- GeSi4 (space group C2/m, no. 12): DFT (PBEsol) computed band gap 0.44 eV; vs experiment: Si0.8Ge0.2 (alloy, amorphous): optical gap = 1.62 eV (film, hydrogenated (a-Si1-xGex:H), glow discharge)
- Mg2Hg2Se3Te (space group P3m1, no. 156), (0001)-plane biaxial strain: +2%: GW (G0W0@HSE06) computed band gap 1.00 eV